First-principles data

BeGeSb2 (space group I-42d) by r2SCAN+rVV10 and r2SCAN (remark: signs depend on the cell's orientation) → piezoelectric strain coefficient (d14) -1.0 pC/N, piezoelectric strain coefficient (d36) -1.2 pC/N
PtSi3As2 (space group P1) by DFT (r2SCAN) (remark: signs depend on the cell's orientation) → piezoelectric strain coefficient (d11) 0.3 pC/N, piezoelectric strain coefficient (d12) -0.2 pC/N, piezoelectric strain coefficient (d13) 0.0 pC/N, piezoelectric strain coefficient (d14) -0.5 pC/N, piezoelectric strain coefficient (d15) 0.6 pC/N, piezoelectric strain coefficient (d16) -2.0 pC/N
Lu4Zr3O12 (lutetium zirconium oxide) (space group P1) by DFT (r2SCAN) (remark: signs depend on the cell's orientation) → piezoelectric strain coefficient (d21) -1.4 pC/N, piezoelectric strain coefficient (d22) 0.6 pC/N, piezoelectric strain coefficient (d23) 2.2 pC/N, piezoelectric strain coefficient (d24) -1.9 pC/N, piezoelectric strain coefficient (d25) -2.1 pC/N, piezoelectric strain coefficient (d26) -2.0 pC/N
germanium monoxide (space group P2_12_12_1) by DFT (r2SCAN) (remark: signs depend on the cell's orientation) → piezoelectric strain coefficient (d14) -5.0 pC/N, piezoelectric strain coefficient (d25) -58.4 pC/N, piezoelectric strain coefficient (d36) -3.7 pC/N